DFT results

single Si atom on free-standing 1L h-BN with a single B vacancy rimmed by 3 substitutional O atoms, atom at the site where it lands; r2SCAN+rVV10 (remark: bonds of the sheet break open); computed Γ-point energy gap E_g in a supercell with 71 sheet atoms 2.23 eV